Compound, Case, Theory, Remark, Result
"hydroxylated (101) surface of α-cristobalite SiO2, 4.9 OH nm⁻², all single silanols", "reaction O-Hf(NEtMe)2(OH)* + H2O → O-Hf(NEtMe)(OH)2* + HNEtMe (co-reactant's ligand exchange; following O-H* + Hf(NEtMe)4 → O-Hf(NEtMe)3* + HNEtMe and then O-Hf(NEtMe)3* + H2O → O-Hf(NEtMe)2(OH)* + HNEtMe; the grafted Hf is bonded to one O and one OH of the surface), 1.63 nm² slab cell", transition-state theory on rev-vdW-DF2//r2SCAN+rVV10, r2SCAN+rVV10 missed its lab check on barriers; a lower path may exist, "lg(r/s⁻¹) per free surface site, gas → TS, 1 Torr, 100 °C 4.8; lg(r/s⁻¹) per free surface site, gas → TS, 1 Torr, 200 °C 4.1; lg(r/s⁻¹) per free surface site, gas → TS, 1 Torr, 300 °C 3.6; lg(r/s⁻¹) per free surface site, gas → TS, 1 Torr, 400 °C 3.3; lg(k/s⁻¹), adsorbed state → TS, at 100 °C 5.9; lg(k/s⁻¹), adsorbed state → TS, at 200 °C 7.2"
mono-F-terminated Si(100)-(2×1) (one F bonded to each dimer atom), "etch step (*Ge)2SiF2 + HF(g) → (*Ge)SiF3 + *GeH (HF breaking the Si-Ge back bond; once the site has reacted with 1 F2; Ge in place of two of the site's Si neighbours), lateral cell area of 1.18 nm²", transition-state theory on HSE06-D3(BJ)//r2SCAN+rVV10, r2SCAN+rVV10 missed its lab check on barriers, "log10 of the pseudo-first-order rate constant in s⁻¹ per free site, from the gas at 1 Torr and 25 °C -16.4; log10 of the pseudo-first-order rate constant in s⁻¹ per free site, from the gas at 1 Torr and 250 °C -8.2; log10 of the pseudo-first-order rate constant in s⁻¹ per free site, from the gas at 1 Torr and 600 °C -3.8; log10 of the rate coefficient in s⁻¹ for crossing the activation barrier from the adsorbed state, 25 °C -10.4; log10 of the rate coefficient in s⁻¹ for crossing the activation barrier from the adsorbed state, 250 °C -0.7"